DFT results

## H2O2 adsorbed on Rh(111) precovered with 3.0 CH2CHCH2 per nm², 1.01 nm² cell
RPBE//rev-vdW-DF2 results
remark: the same calculation in rev-vdW-DF2 missed its lab check on clean surfaces; an adsorbed state may be short-lived
weakening of adsorption relative to the clean surface (positive if weaker): 0.29 eV

## amorphous In-Ga-Zn oxide (In:Ga:Zn = 3:1:1), O atom (bonded to 3 In; 3.30 Å from the defect) at an O vacancy (charge 0; the missing O was bonded to 1 In and 2 Ga; nearest metals In at 1.4 Å, Ga at 1.8 Å, Ga at 2.3 Å, In at 3.5 Å and In at 3.5 Å)
HSE06 on r2SCAN geometries results
remark: such values missed their lab check; a learned potential made the glass; it may ionize in a larger cell
¹⁷O QCC (C_Q): 3.95 MHz

## InGaZnO4 in the amorphous phase, Zn atom (bonded to 4 O; 3.39 Å from the defect) at an O vacancy with one H 3.5 Å away (charge -1; as H on metal; the missing O was bonded to 3 In and 1 Zn; the metals nearest to the vacant site are Zn at 1.5 Å, Zn at 1.7 Å, Zn at 1.8 Å, Zn at 2.4 Å and Zn at 3.2 Å)
r2SCAN results
remark: such values missed their lab check; a learned potential made the glass; metals trap two of the electrons, and in HSE06 such forms are almost never as stable as charge +1; includes a lasting rearrangement of the glass
C_Q(⁶⁷Zn): -19.2 MHz
asymmetry parameter η of the electric field gradient tensor: 0.88

## splitting of an acac ligand from adsorbed Ru(acac)3, giving adsorbed Ru(acac)2 and co-adsorbed acac, on the ruthenium (10-15) surface precovered with 1.2 acac per square nanometre, 1.69 nm² cell, acac: acetylacetonate
harmonic transition-state theory on r2SCAN+rVV10//rev-vdW-DF2 results
remark: the same calculation in rev-vdW-DF2 missed its lab check on clean surfaces' barriers; the barrier may be far too high, as the path may not begin at the reactant's lowest pose; may be too fast, as any rise to the separated fragments isn't counted
log10 of the rate constant of the forward reaction in s⁻¹ at 200 °C: 5.8
log10 of the rate constant of the forward reaction in s⁻¹ at 300 °C: 7.2
log10 of the rate constant of the forward reaction in s⁻¹ at 400 °C: 8.2
log10(reaction probability per collision from the gas) at 300 °C, site blocking by the layer ignored: 0.0

## aluminum nitride, nitrogen self-interstitial neighboring a substitutional scandium impurity at the aluminum site, charge +2, spin 1/2, about Cs symmetry, nucleus: N with 4 Al at 1.84 to 1.91 Å, 3.02 Å from the atom with the most spin, mean of 2 alike
PBEsol on HSE06 geometries results
a_iso(¹⁴N): 2.05 MHz
¹⁴N anisotropic hyperfine constant b (A∥ = a + 2b): 1.07 MHz
Voronoi spin population of the atom: 0.019 electrons

## amorphous multicomponent oxide with In, Ga and Zn cations in a mole ratio of 2:1:3, O atom (bonded to 4 In; 4.00 Å from the defect) at an O vacancy (charge 0; the missing O was bonded to 3 In and 1 Zn; nearest metals In at 1.9 Å, Zn at 2.3 Å, In at 2.4 Å, In at 2.5 Å and Zn at 2.8 Å)
HSE06 on r2SCAN geometries results
remark: such values missed their lab check; a learned potential made the glass; it may ionize in a larger cell
¹⁷O QCC (C_Q): -2.13 MHz

## OH-covered β-Ga2O3(010) (terminal hydroxyl density 5.8 nm⁻², bridging hydroxyl density 5.8 nm⁻²), surface O atom (bonded to 2 Ga, and to Sn of the adsorbate; 1.7 Å below the adsorbate-free surface's top heavy atom; one of 2 alike) beside the adsorbed product of the step O-H* + O-Sn(NMe2)3* → (O)2Sn(NMe2)2* + HNMe2 (earlier: Sn(NMe2)4 binds at O-H and loses NMe2 as HNMe2), coverage 0.73 per nm²
HSE06 ΔSCF on r2SCAN+rVV10 geometries results
remark: its lab check passed, but had no case like this; the product may have lower forms
O 1s BE (vs. E_vac of the adsorbate-free surface, one-point calibration to experiment): 535.39 eV
ΔBE(O 1s) vs. the substrate peak: -0.36 eV

## In2O3 in the amorphous phase, O atom (bonded to 3 In; 3.21 Å from the defect) at an O vacancy holding one H (charge +1; as H on metal; the missing O was bonded to 4 In; nearest metals In at 2.1 Å, In at 2.1 Å, In at 2.4 Å, In at 2.5 Å and In at 3.5 Å)
r2SCAN results
remark: such values missed their lab check; a learned potential made the glass
¹⁷O QCC (C_Q): 5.81 MHz
asymmetry parameter η of the electric field gradient tensor: 0.32

## hydroxylated monoclinic HfO2(-111), with 2.3 terminal OH and 2.3 bridging OH per nm², C atom (bonded to 3 H and N) of intact adsorbed MeNH2, coverage 0.76 per nm²
HSE06 ΔSCF on r2SCAN+rVV10 geometries results
remark: not checked against measurements
core-level C 1s binding-energy shift (relative to C bonded to 3 H and N in gaseous MeNH2): -0.35 eV

## bare Al(111) surface, band of the antisymmetric N-C stretch of CH3 bonded to N (mixed with the rock of CH3 bonded to N; the higher in wavenumber of 2 such; 4 modes per cell) at the reacting site after the step Hf(NMe2)4 → Hf(NMe2)3* + NMe2*, 1.1 nm² cell
r2SCAN+rVV10 results
remark: such values missed their lab check in r2SCAN+rVV10; the product may have lower forms
harmonic wavenumber of the lowest mode in the band: 1113 cm⁻¹
upper end of the band's harmonic frequency range: 1176 cm⁻¹

## the aqueous cleavage of the Si-Si bond of Si(SiH3)F2-SiH3 (a cluster model of silicon) by F⁻, 6 further explicit waters, etchant at 1 mol/L, associative path
ωB97M-V/C-PCM//B3LYP-D4 results
remark: this method missed its lab check
Gibbs free energy barrier at 25 °C (largest rise from the reactants or any preceding minimum, including off-path minima): 66.6 kJ mol⁻¹
log10 k (Eyring, per bond, k in s⁻¹, 25 °C, 1 M etchant): 1.1

## oxidative addition Ru(CO)3(g) + GeH4(g) → RuH(GeH3)(CO)3(g)
ωB97X-D3(BJ) results
Hirshfeld charge on Ru in the product: 0.21 e

## conversion of surface-bound Al(CH3)3I and MoO2I into surface-bound Al(CH3)2I and MoO2(CH3)I on Mo(111)
harmonic transition-state theory on r2SCAN+rVV10//rev-vdW-DF2 results
remark: the same calculation in rev-vdW-DF2 missed its lab check on barriers; the path may rise further; only an estimate, as no saddle converged
lg(k_rev/s⁻¹) at 300 °C, site-normalised, unit coverages: -10.5

## reaction C2* → 2 C* on Al/Cu-terminated η2-CuAl(001) (axes b < c < a)
rev-vdW-DF2 results
remark: this method missed its lab check; the surface itself rearranges
activation barrier relative to the adsorbed reactant: 2.57 eV

## ζ-niobium(V) oxide, substitutional selenium impurity at the oxygen site, on the 8f site with 2 Nb neighbours at a mean 1.94 Å
DD-RSH-CAM results
remark: a further charge may be stable
maximum stable charge state, q_max: 6 e
lowest stable defect charge state: 0.00 e

## amorphous Si2N2O with 1.7 NH2, 3.4 OH and 3.4 NH per nm², reaction NH2* + H2S → SH* + NH3 (surface group's replacement), 1.18 nm² cell
HSE06-D3(BJ)//r2SCAN+rVV10 results
remark: not checked against measurements; its edge-sharing tetrahedra may be unusually reactive; one patch of a glass that a learned potential made; the by-product is still bonded
ΔE (separated reactants → adsorbed products, before desorption): -0.16 eV
volatile by-product desorption energy: 0.08 eV